Computed values

Q: What does DFT-PBEsol give for randomly placed Si atoms on Ni sites in Ni2Si in Pnma (3.1 per 100 lattice sites, or 5% of the Ni sites)?
A: The typical nearest-neighbor distance d(Si–Si) is 2.96 angstrom, the typical nearest-neighbor distance from Si to Ni is 2.28 angstrom and the typical nearest-neighbor distance d(Ni–Ni) is 2.51 angstrom.

Task: estimate the TASK result for CaAg2Ge2 in I4/mmm (remark: not checked against measurements).
Answer: spin-summed Fermi surface area 19.3 Å⁻², average Fermi velocity 9.88 ×10⁵ m/s and g(E_F), electronic density of states per atom at the Fermi level 0.252 states/(eV atom)

Task: estimate the HSE06 on r2SCAN geometries result for a Ga atom (bonded to 4 O at 1.85 to 1.91 Å) in low-density amorphous InGaZnO4 (5.24 g/cm³) (quenched sample no. 5, free of defects) (remark: such values missed their lab check; a learned potential made the glass).
Answer: ⁷¹Ga quadrupole coupling constant (C_Q) 13.4 MHz

Q: What does RPBE give for a single Ir adatom on a 3% biaxially compressed Ir(111) surface (remark: not checked against measurements)?
A: The E_d (hopping, easiest direction) is 0.329 eV.

Task: estimate the r2SCAN with half a core hole result for an O atom (neighbours Ga at 1.83 Å (which has 4 O), Zn at 1.92 Å (4 O), Zn at 1.92 Å (4 O); 3.5 Å from the defect) at an O vacancy (charge 0; the missing O was bonded to 2 In and 1 Ga; nearest metals Ga at 1.6 Å, In at 1.7 Å, In at 2.2 Å, Zn at 2.7 Å and Ga at 2.7 Å) in amorphous oxide with a metal composition of In:Ga:Zn = 1:3:2 (smeared by 1 eV, energy axis anchored to the peak position measured for ZnO) (remark: such values missed their lab check; a learned potential made the glass).
Answer: O K-edge onset energy (σ = 0.25 Mb) 532.31 eV, absorption-weighted mean photon energy ⟨E⟩ at the O K edge from 528 to 548 eV 539.11 eV, O K-edge XAS peak position (1st of 3 peaks) 537.7 eV, E_peak (O K-edge XAS, 2nd of 3 peaks) 541.6 eV and oxygen K-edge NEXAFS peak position (3rd peak out of 3) 544.8 eV

Q: What does RPBE//rev-vdW-DF2 give for the reaction 3 Ir(CH2CHCH2)(CO)3(g) + 5/3 Si3H8(g) → Ir3Si5(s) + 3 CH3CHCH2(g) + 9 CO(g) + 31/6 H2(g) (remark: this method missed its lab check, putting depositions too far uphill)?
A: The reaction energy without zero-point or thermal corrections is -1.36 eV, the Gibbs reaction energy at 200 °C, all gases at 1 bar each is -9.24 eV, the Gibbs reaction energy at 300 °C, all gases at 1 bar each is -10.77 eV and the Gibbs reaction energy at 400 °C, all gases at 1 bar each is -12.29 eV.

Q: What does HSE06 on r2SCAN geometries give for an O atom (bonded to 3 In at 2.06 to 2.11 Å) in amorphous indium zinc oxide with an atomic In:Zn ratio of 2:1 (quenched sample no. 1, free of defects) (remark: such values missed their lab check; a learned potential made the glass; the sign means little, as η is near 1)?
A: The ¹⁷O quadrupolar coupling constant C_Q is -4.48 MHz.

Task: estimate the transition-state theory on r2SCAN+rVV10 result for a single Al adatom on the Au(111) surface (remark: this method missed its lab check on barriers; the prefactor is assumed, and may be tenfold off).
Answer: adatom-surface atom exchange rate per path at 25 °C 1.7e+09 s⁻¹, adatom-surface atom exchange rate per path at 100 °C 8e+09 s⁻¹, adatom-surface atom exchange rate per path at 250 °C 4.7e+10 s⁻¹ and adatom-surface atom exchange rate per path at 400 °C 1.3e+11 s⁻¹

Q: What does LAK on r2SCAN geometries give for an O atom (neighbours Zn at 1.90 Å (which has 3 O), Zn at 1.98 Å (4 O), Zn at 2.00 Å (4 O), In at 2.24 Å (6 O); 2.55 Å from the defect) at an O vacancy (charge +2; the missing O was bonded to 2 In and 2 Zn; nearest metals Zn at 2.1 Å, In at 2.1 Å, In at 2.5 Å, Zn at 2.7 Å and Zn at 3.3 Å) in amorphous In-Ga-Zn oxide (In:Ga:Zn = 1:1:2) (remark: such values missed their lab check; a learned potential made the glass; the sign means little, as η is near 1)?
A: The ¹⁷O quadrupolar coupling constant C_Q is -1.43 MHz and the quadrupolar asymmetry parameter η_Q is 0.97.

Q: What does optB88-vdW//rev-vdW-DF2 give for splitting of Al(CH2CHCH2)(C2H5)2* into Al(C2H5)2* + CH2CHCH2* on the mixed aluminum/rhodium-terminated RhAl(110) surface (remark: the same calculation in rev-vdW-DF2 missed its lab check)?
A: The transition-state energy relative to the adsorbed reactant is 0.25 eV and the E_TS relative to the gas-phase reactant is -2.00 eV.

Task: estimate the r2SCAN+rVV10 result for the reaction Hf* + F* + Si(CH3)3(OCH3)(g) → Hf(OCH3)* + SiF(CH3)3(g) at a top Hf atom (originally bonded to 5 F and 1 O) on amorphous HfO2 surface with an F coverage of 6.7 nm⁻² (lateral cell area of 1.19 nm²) (remark: not checked against measurements; one patch of a glass that a learned potential made; the surface is metastable, as it has a lower form).
Answer: reaction energy of the ligand's uptake -0.50 eV

Task: estimate the r2SCAN on r2SCAN+rVV10 geometries result for a Cl atom (bonded to Ti, and to Al of the surface; Cl-Ti 2.47 Å, Cl-surface Al 2.27 Å) of intact adsorbed TiCl4 on bare α-Al2O3(0001) (coverage 0.73 per nm²) (remark: partly dissociated, with a bond stretched by over 18%).
Answer: Bader atomic charge q(Cl) in the electronic ground state -0.70 e, Bader charge of Cl with the core hole (hole charge included) 0.02 e and screening electrons gained by the adsorbate with the core hole (Bader count, which overstates charge transfer) 0.23

Q: What does rev-vdW-DF2 give for the band of the symmetric Si-Cl stretch of Cl bonded to Si (mixed with the skeletal bend at SiH bonded to C and two Cl; one mode per cell) at the reacting site after the step SiH2Cl2(g) → SiHCl2* + H* (at the two atoms of one dimer (bare Si and bare C)) on adsorbate-free Si(001)-(2x1) (lateral cell size 2.4 nm²) (remark: the product may have lower forms)?
A: The d_avg of the bonds involved in the stretching mode is 2.071 angstrom.

Q: What does r2SCAN+rVV10 give for initially bare Cu(110), after adsorbing 1.4 S per nm² (0.72 nm² cell)?
A: The mean QTAIM (Bader) atomic charge of added S bonded to 5 Cu is -0.76 e and the mean S-Cu bond length for added S bonded to 5 Cu is 2.362 angstrom.

Task: estimate the r2SCAN+rVV10//rev-vdW-DF2 result for Cl* on Ni/Si-terminated NiSi(111) (remark: the same calculation in rev-vdW-DF2 missed its lab check on binding energies).
Answer: adsorption free energy in the harmonic approximation at 200 °C and 10 Pa -2.99 eV, adsorption free energy in the harmonic approximation at 300 °C and 10 Pa -2.79 eV and adsorption free energy in the harmonic approximation at 400 °C and 10 Pa -2.59 eV

Task: estimate the LAK on r2SCAN geometries result for a Zn atom (bonded to 5 O; to 3 O without the defect; 3.44 Å from the defect) at interstitial H (charge -1; as a hydroxyl; nearest metals Ga at 2.5 Å, In at 2.8 Å, Zn at 2.8 Å, Zn at 3.2 Å and Ga at 3.3 Å) in amorphous oxide with a metal composition of In:Ga:Zn = 3:1:2 (remark: such values missed their lab check; a learned potential made the glass; it may ionize in a larger cell; metals trap two of the electrons, and in HSE06 such forms are almost never as stable as charge +1).
Answer: ⁶⁷Zn C_Q 28.9 MHz

Task: estimate the transition-state theory on ωB97M-V//r2SCAN+rVV10 result for MoOCl4 adsorbed on amorphous TiO2 film surface with an areal OH density of 4.1/nm² (A = 1.46 nm², P = 10 Pa) (remark: not checked against measurements; one patch of a glass that a learned potential made).
Answer: log10 of the equilibrium fractional coverage by the intact molecule at 250 °C, ignoring reactions -2.5

Task: estimate the r2SCAN+rVV10 on rev-vdW-DF2 geometries result for an ordered monolayer of the carboxylic acid C13H10O2 (R-COOH → RCOO* + ½ H2, R = biphenyl-4-yl) on bare W(110) surface (4.04 molecules per square nanometre, with 2 in the computational cell) (remark: this kind of calculation missed its lab check; such changes were mostly too negative).
Answer: work function shift ΔΦ on coating -2.04 eV

Q: What does rev-vdW-DF2//r2SCAN+rVV10 give for the reaction [C4H12NSi]* + Mo(C6H6)2 → [C4H12NSi]Mo(C6H6)* + C6H6 at a full inhibitor layer of bis(dimethylamino)dimethylsilane (bound by SiMe2(NMe2)2 + H* → SiC4H12N* + C2H7N; 2.1 per nm²), less one molecule per cell, on amorphous SiO2 film surface with an areal OH density of 4.1/nm² (lateral cell area: 1.45 nm²) (remark: not checked against measurements; a structure isn't fully relaxed; from a constrained structure, not a true saddle; one patch of a glass that a learned potential made; the reference layer relaxed to a lower form; the slab has a lower form)?
A: The ΔE‡ relative to the separated reactants is 1.99 eV.

Task: estimate the PBEsol on r2SCAN+rVV10 geometries result for a rutile TiO2 supercell (8 formula units) with 1 Zr substituting for Ti (coherent (110) epitaxy on MoO2, film symmetry Cm, indexed on the ideal rutile cell with a ≤ b) (remark: not checked against measurements; for one orientation of the dopants).
Answer: a-axis Born effective charge averaged over the Ti atoms 5.37 e, mean Born charge of titanium in the b direction 5.37 e, average dynamical effective charge of titanium in the c direction 7.15 e, a-axis Born effective charge averaged over the Zr atoms 5.59 e, mean Born charge of zirconium in the b direction 5.59 e and average dynamical effective charge of zirconium in the c direction 7.30 e

Q: What does optB88-vdW//rev-vdW-DF2 give for the reaction MoO(acac)2(OH)* → MoO2(acac)2* + H* on Mo(321) (acac: acetylacetonate) (remark: this method puts whole depositions too far uphill)?
A: The reaction energy for separately adsorbed reactants and products is 0.09 eV.

Task: estimate the PBEsol ΔSCF on r2SCAN geometries result for a Si atom (bonded to 4 O at 1.61 to 1.68 Å; 4.5 Å into the amorphous SiO2 from the electrode's outer plane) in a stack of a-SiO2 between two Mo(110) contacts (1.8 extra O/nm²) (remark: atoms' shifts narrowly missed their lab check; one small model of the interface; the stack has a lower, rebuilt form; the shift's zero is unsure by a few tenths of an eV; the frozen core made Si's shifts 12% too large in test molecules).
Answer: ΔE_B(Si 2p) relative to the a-SiO2 average taken 3–5.5 Å from the metal electrode 0.02 eV, initial-state shift of the silicon 2p binding energy from its average in the amorphous SiO2 at distances of 3 to 5.5 Å from the metal 0.20 eV and core-hole screening contribution to the Si 2p shift with respect to the average line in the amorphous SiO2 between 3 and 5.5 Å from the metal -0.18 eV

Q: What does RPBE give for C occupying Si sites at the coincidence-lattice interface of B20-structured CoSi(001) against Ti-terminated TiN(111) (A = 1.15 nm² per solute, coincidence lattice of 6:15 surface meshes, azimuthal rotation 0°, TiN strained by 1.5% and -2.4%) (remark: not checked against measurements; an idealized interface, with no sites tried inside the TiN; the interface was relaxed in a higher electronic state)?
A: The segregation energy at the most stable site, relative to a substitutional site in bulk CoSi (negative = favorable segregation) is -2.09 eV.

Task: estimate the LAK + defect scattering theory result for the point defect Cl_Si in Ru2Si in Pnma, #62 (remark: not checked against measurements).
Answer: direction-averaged residual resistivity per atomic percent in the dilute limit 18.7 μΩ cm per at.%

Task: estimate the r2SCAN on HSE06 geometries result for the C_i–Al_Si complex in 4H-silicon carbide (4H polytype, charge 0, spin 1/2, on the quasi-cubic site of Si, about Cs symmetry, nucleus: C with 1 C at 1.28 Å, 2 Si at 1.80 to 1.98 Å and 1 Al at 2.17 Å, part of the defect and with the most spin, mean of 2 alike) (remark: in a test radical the isotropic part was over 25% off the all-electron value).
Answer: ¹³C Fermi contact term a 100 MHz and axial component b of the carbon-13 hyperfine tensor (A∥ = a + 2b) 28.7 MHz

Q: What does one-shot HSE06 on r2SCAN+rVV10 orbitals and geometries give for an unsupported 5-cation-layer slab model of the rutile (P42/mnm) SnO2 (100) surface (uncovered surfaces) (remark: not checked against measurements)?
A: The E_surf (mean of both faces) is 1.34 J m⁻² and the energy with the rutile-structured bulk (P42/mnm) taken as zero is 508.9 meV per cation.

Q: What does DFT-r2SCAN give for w-AlN:Lu with Lu at 16.7% of cation sites ((0001) film, ε_xx = ε_yy = +1%, single SQS cell (Al40Lu8N48)) (remark: not checked against measurements)?
A: The low-frequency dielectric constant for E ⊥ c, clamped cell is 8.77 and the κ_33 (static, fixed strain) is 11.10.

Q: What does rev-vdW-DF2//r2SCAN+rVV10 give for Pt(MeCp)Me3 adsorbed on bare Si0.5Ge0.5(100), with buckled dimers (p(2×2)) (coverage 0.82 per nm², reacted: split into PtC8H13 (on Ge and Si) and CH3 (on Si), 4 Pt-C bonds opened) (remark: the same calculation in r2SCAN+rVV10 missed its lab check; one random arrangement of the alloy; other products may be lower)?
A: The reactive adsorption energy from the gas (negative if exothermic) is -2.48 eV.

Q: What does RPBE//rev-vdW-DF2 give for SiCl on Ni(111) (simulation cell of 0.85 nm² in the surface plane) (remark: not checked against measurements)?
A: The mean energy of formation per adspecies at a surface density of 1.2 nm⁻², relative to SiH4(g), HCl(g) and H2(g) is -1.66 eV, the mean energy of formation per adspecies at a surface density of 3.5 nm⁻², relative to SiH4(g), HCl(g) and H2(g) is -1.62 eV, the mean energy of formation per adspecies at a surface density of 4.7 nm⁻², relative to SiH4(g), HCl(g) and H2(g) is -1.59 eV, the mean energy of formation per adspecies at a surface density of 5.9 nm⁻², relative to SiH4(g), HCl(g) and H2(g) is -1.58 eV, the mean energy of formation per adspecies at a surface density of 7.1 nm⁻², relative to SiH4(g), HCl(g) and H2(g) is -1.48 eV and the mean energy of formation per adspecies at a surface density of 8.3 nm⁻², relative to SiH4(g), HCl(g) and H2(g) is -1.41 eV.

Task: estimate the PBEsol on rescaled r2SCAN geometries result for the V_Pt–N complex in platinum dialuminide (PtAl2) in Fm-3m, #225 (N neighboring 4 Al, incl. Pt vacancy formation, μ_N from NH3 with H2 as product, μ_Pt from pure Pt) (remark: not checked against measurements).
Answer: energy of solution ΔE_sol (ZPE not included) 3.42 eV and ZPE-corrected solution energy (ZPE from r2SCAN) 2.98 eV

Task: estimate the harmonic transition-state theory on rev-vdW-DF2 result for TiNBr2* + H* → TiNBr* + HBr* on TiN(100) (N/Ti termination) (remark: this method missed its lab check on barriers; freeing the products takes more than this barrier; only an estimate, as no saddle converged; a reactant or product has no intact minimum).
Answer: log10 of the forward rate constant in s⁻¹ at 200 °C, per site at unit coverages -8.7, log10 of the forward rate constant in s⁻¹ at 300 °C, per site at unit coverages -4.7 and log10 of the forward rate constant in s⁻¹ at 400 °C, per site at unit coverages -1.9

Task: estimate the r2SCAN+rVV10 result for the reaction Si-O + HF → Si-F + H-O of one molecule with one Si-O bond in Si27C18O45H54 model of porous organosilicate glass (SiCOH) with two methyls for every three silicon atoms (3 typical bonds, averaged) (remark: this method missed its lab check on reaction energies; the glass is a bond-switching model).
Answer: E(product) − E(empty glass) − E(free molecule) -0.31 eV